According to r2SCAN+rVV10, the etch step (*Ge)(*Si)GeF2 + HF(g) + H2O(g) → (*Si)GeF3 + *GeH + H2O(g) (HF breaking the Ge-Ge back bond, with H2O as the proton's relay; once the site has reacted with 1 HF) on (100)-oriented Si₀.₅Ge₀.₅ with a 2×1 surface whose dimer atoms each carry one H (Ge site (starting bonds F 1.75, F 1.77, Si 2.39, Ge 2.42 Å) whose 2.42 Å bond is broken, cell area 1.22 nm²) (remark: one random arrangement of the alloy) has a Ge-F distance at the transition state (a bond that the reaction forms) of 1.76 Å, a O-H distance at the transition state (a bond that the reaction forms) of 0.97 Å, a Ge-H distance at the transition state (a bond that the reaction forms) of 1.94 Å, a fluorine–hydrogen separation in the transition state for the bond that breaks of 2.66 Å, an oxygen–hydrogen separation in the transition state for the bond that breaks of 1.17 Å and a scissile Ge–Ge bond length in the transition-state geometry of 3.28 Å.